Computed values

aqueous [Pt(C3H2O4)(OH)2(H2O)2], octahedral, singlet, ligand bound by 2 carboxyl O; ligand, in any protonation state: malonate by ωB97M-V/SMD//B3LYP-D4 with no outer waters -> intrinsic atomic orbital charge on Pt 1.74 e, intrinsic atomic orbital charge on the malonate ligand -1.24 e, mean intrinsic atomic orbital charge per water ligand 0.23 e, mean intrinsic atomic orbital charge per hydroxide ligand -0.48 e, intrinsic atomic orbital charge on the most positive H 0.457 e